Calculated properties

CeCoGa in C2/m
functional: r2SCAN meta-GGA
density: 8.20 g/cc
E_hull (compound itself excluded from the hull): -90 meV/atom
crystal binding energy relative to isolated atoms: 4.37 eV per atom
DOS at the Fermi level: 0.64 per eV per atom

InNbO3 in R-3
functional: HSE06 hybrid DFT
computed electronic band gap: 2.24 eV

Cl9Cs2KSb2 in P-3m1
functional: r2SCAN+rVV10
E_form: -1.67 eV per atom

MgO2 (magnesium dioxide) in Pa-3, Cs_{Mg} defect
functional: r2SCAN, against HSE06's band edges
acceptor energy level EA measured from the top of the valence band: 2.17 eV
depth of the deepest CTL from the closest band edge: 2.17 eV
defect emission peak energy: 2.89 eV
classical capture barrier: 1.62 eV

Ag2InPr in Fm-3m
functional: r2SCAN meta-GGA
bulk modulus B0: 77 GPa

FeIr6O36Sc17 in P1
functional: r2SCAN meta-GGA
E_form: -2.94 eV per atom

FeLi24Nb7O32 in R3m
functional: HSEsol
density: 4.04 g/cc
E_hull (compound itself excluded from the hull): 7 meV/atom

(001) AsSbSe3 surface in Pnma
functional: r2SCAN+D4
valence band maximum below the vacuum level: 5.30 eV

Bi2S6Ta3 in P63/mcm
functional: r2SCAN+rVV10
bulk modulus B0: 79 GPa

(24-1) C3Hf4 surface in C2/c
functional: r2SCAN meta-GGA
remark: on (24−1), O next to Hf, H to C
EFS(H2O dissociation, adjacent fragments, r²SCAN): -1.69 eV

Mg2GeO4 in Pnma
functional: r2SCAN meta-GGA
computed minimum direct band gap: 4.35 eV
measured: Mg2GeO4 (spinel, Fd-3m): optical gap = 5.1 eV (film, spectroscopic ellipsometry)

Ge6Hf5Sc5 in Amm2
functional: r2SCAN+rVV10
shear modulus: 85 GPa
Young's modulus E: 205 GPa

(110) CuMg3Sc4 surface in P4/mmm
functional: DFT (PBEsol)
surface energy per unit area: 1.20 J/m²

Nd5Te7 in C2/m
functional: r2SCAN+rVV10
shear modulus: 24 GPa
Young's modulus E: 61 GPa

brownmillerite Sr2In2O5 in Ima2
functional: py-sc-fermi, on r2SCAN+rVV10's energies with HSE06's band edges
log10 of the dissolved donor concentration in cm⁻³: 17.3

Ni8Ge in I4/mmm
functional: r2SCAN meta-GGA
maximum local magnetic moment: 0.63 μ_B
magnetization: 0.50 T
abs((N_↑ − N_↓)/(N_↑ + N_↓)) at EF: 51 %
min(E_non-FM) − EFM: 25 meV per magnetic atom

Cu2HgIn2S5 in Cm, Ir_{Hg} defect
functional: the study of a defect (r2SCAN, along one configuration coordinate)
FWHM of the defect emission band at 300 K: 0.21 eV
Huang-Rhys factor of the defect: 5.4

ILaO6Rb2 in R-3m
functional: HSE06 hybrid DFT
computed minimum direct band gap: 4.14 eV

HfSb2 (hafnium diantimonide) in C2/m
functional: r2SCAN meta-GGA
E_form: -0.42 eV per atom

NOTi6 in P-31c
functional: r2SCAN meta-GGA
shear modulus: 102 GPa
Young's modulus E: 255 GPa

Mg4O5V in I4/m
functional: HSE06 (on a learned potential's structures, which DFT didn't relax again where its forces were small, with any size correction from that potential's own relaxations, and in HSE06's lattice)
HSE06 migration barrier of interstitial Cu along the lowest-energy path: 0.26 eV

Ag8F48TcV7 in P-1
functional: r2SCAN meta-GGA
remark: the magnetic order is undecided
net magnetization: 0.03 μB per atom

(100) rocksalt hafnium(III) nitride surface
functional: r2SCAN meta-GGA
r²SCAN adsorption energy of Cl: -2.834 eV

(013) SSbSc2 surface in Pnma
functional: r2SCAN+rVV10
work function φ: 3.87 eV